Simulation summary

According to DFT (LDA), ZnPd6Ta in P4/mmm, #123 (at a pressure of 9 GPa) has a calculated E_g of 0.00 eV.